Q: What does r²SCAN give for an O atom (bonded to 1 In, 1 Ga and 1 Zn; 2.76 Å from the defect) at an O vacancy holding one H (charge -1; as H on metal; the missing O was bonded to 3 In and 1 Ga; nearest metals Ga at 1.9 Å, In at 2.6 Å, In at 2.7 Å, In at 3.1 Å and Ga at 3.2 Å) in a-InGaZnO$_{4}$ at a low density of 5.53 g/cm³ (remark: not checked against measurements; a learned potential made the glass; metals trap two of the electrons, and in HSE06 such forms are almost never as stable as charge +1; includes a lasting rearrangement of the glass; without the cell's charged background, about 0.2 eV higher per unit of positive charge; with the core hole its sign may differ)?
A: The initial-state oxygen 1s core-electron binding energy minus its mean value in the film without defects is -0.29 eV and the O 1s BE shift (initial state only, same atom, defective minus pristine) is -0.03 eV.